DFT results

crystal; symmetry; case; theory; remark; result
B2Nb; P6/mmm; vacancy-assisted Ti migration, on Nb's site, paired with a vacancy of Nb; r²SCAN; "not checked against measurements; the ideal crystal is unstable in this method; activation energies built on it missed their lab check"; "migration barrier (within the (001) plane) 6.07 eV; upper bound on the migration barrier (in all three dimensions) 8.45 eV; top of the highest hop in which the guest moves (above the lowest guest-vacancy pair) 5.10 eV"
cubic O3Y2; Ia-3; migration of the P interstitial, path: the lowest for long-range travel, charge -1; GGA-PBEsol; not checked against measurements; migration barrier 1.05 eV
Ta; Im-3m; migration of the Li interstitial; r²SCAN; "not checked against measurements; too small to resolve in some methods; activation energies built on it missed their lab check"; migration barrier (in all three dimensions) 0.00 eV
NNb; P-6m2; migration of the Fe interstitial; PBEsol on r2SCAN geometries; not checked against measurements; "migration barrier (in all three dimensions) 3.06 eV; solution energy at the highest saddle (against bulk Fe) 9.30 eV"